Calculated properties

r2SCAN predicts that SnGeTe4 (space group Cmc21, No. 36) has a DOS near EF (about ±0.4 eV) of 0.378 states/eV per atom.